Computed values

diamond (C), B_C–Al_C complex, defect charge 0, point group C3v
functional: DFT (r2SCAN)
mean distance from B to 3 C neighbours (for the defect's B): 1.519 Å
net spin moment: 0 μB